First-principles data

crystal & space group & theory & remark & formation enthalpy [eV atom⁻¹] \\
\hline
monoclinic Hf3TiSe8 & C2/m, No. 12 & PBE+rVV10L & doubtful: it includes the strain energy of another functional's geometry & -1.3 \\